Formula; System; Theory; Remark; Intrinsic activation energy (adsorbed state to transition state) [eV]; Energy of the transition state with respect to the infinitely separated reactants [eV]; Reverse barrier from the adsorbed products [eV]; Overall kinetic barrier (largest E_later − E_earlier over all pairs of states, counting desorption) [eV]
hydroxylated α-cristobalite SiO2(101) (single silanols, 4.9 OH/nm²); "reaction O-B(OEt)2* + H2O → O-B(OH)(OEt)* + EtOH (co-reactant's ligand exchange; following O-H* + B(OEt)3 → O-B(OEt)2* + EtOH; the grafted B is bonded to one O of the surface), 1.63 nm² supercell"; r2SCAN+rVV10; this method missed its lab check on barriers; 0.72; -0.02; 0.58; 1.05